Calculated properties

At the DFT (PBEsol) level, Cd2Ta3 (P4/mbm) shows a formation enthalpy of 0.66 eV atom⁻¹.
At the PW91 level, Ta2Nb2WGe5 (R-3m, no. 166) (remark: doubtful: it includes the strain energy of another functional's geometry) shows a formation enthalpy of 0.18 eV atom⁻¹.
At the DFT (PBEsol) level, La2ScInO6 (P21/c) shows a formation enthalpy of -3.09 eV atom⁻¹.
At the MACE-MPA-0 (machine-learned potential) level, HfTiZr2S8 (C222, no. 21) shows a formation enthalpy of -1.34 eV atom⁻¹.
At the optB88-vdW level, CoTi2 (Fm-3m) shows a formation enthalpy of -0.11 eV atom⁻¹.
According to PW91, NiZnSn2 (P-3m1, no. 164) (remark: doubtful: it includes the strain energy of another functional's geometry) has a formation enthalpy of -0.13 eV atom⁻¹.
At the DFT (PBEsol) level, CSiO4 (P21) shows a formation enthalpy of -1.86 eV atom⁻¹.
According to SevenNet-l3i5 (machine-learned potential), RuWCN (Pmm2, no. 25) has a formation enthalpy of 0.27 eV atom⁻¹.
At the SevenNet-0+D3(BJ) (machine-learned potential) level, Be2ZnCd3S6 (P1) shows a formation enthalpy of -0.82 eV atom⁻¹.
According to DFT (PBE), AuCuAl2O4 (P-6m2) has a formation enthalpy of -1.95 eV atom⁻¹.
According to PBE+D3, In2BSb3 (Imm2) (remark: doubtful: it includes the strain energy of another functional's geometry) has a formation enthalpy of 0.18 eV atom⁻¹.
According to DFT (PBEsol), Cs6OI4 (R-3c, no. 167) has a formation enthalpy of -1.57 eV atom⁻¹.
According to DFT (PBEsol), ordered Hf0.5Zr0.5Al3 (I4mm, no. 107) has a formation enthalpy of -0.46 eV atom⁻¹.
According to DFT (r2SCAN), ordered NiGe0.4Si0.6 (P4/mmm, no. 123) has a formation enthalpy of -0.15 eV atom⁻¹.
According to DFT (LDA), SnGeSb4Se8 (C2/m) (remark: doubtful: it includes the strain energy of another functional's geometry) has a formation enthalpy of -0.23 eV atom⁻¹.
At the revTPSS level, InAgSi2O6 (I-42m, no. 121) (remark: doubtful: it includes the strain energy of another functional's geometry) shows a formation enthalpy of -1.78 eV atom⁻¹.
According to DFT (PBEsol), Pb2Zn3S4Se (Imm2, no. 44) has a formation enthalpy of -0.53 eV atom⁻¹.
At the SevenNet-l3i5 (machine-learned potential) level, SnGe2O6 (C222) shows a formation enthalpy of -1.45 eV atom⁻¹.
At the DFT (PBE) level, LaGaSe3 (Pm-3m, no. 221) shows a formation enthalpy of -0.89 eV atom⁻¹.
According to DFT (PBE), NbWSi4 (C2/m, no. 12) has a formation enthalpy of -0.41 eV atom⁻¹.
According to DFT (LDA), CuSb2Au (Cmmm, no. 65) has a formation enthalpy of 0.33 eV atom⁻¹.
According to DFT (PBE), GaB2As2Sb (P3m1, no. 156) has a formation enthalpy of 0.16 eV atom⁻¹.
At the LAK level, Bi2RuAlO6 (I4/m) (remark: doubtful: it includes the strain energy of another functional's geometry) shows a formation enthalpy of -1.62 eV atom⁻¹.
At the DFT (PBEsol) level, Li6NAs (P-6m2, no. 187) shows a formation enthalpy of -0.44 eV atom⁻¹.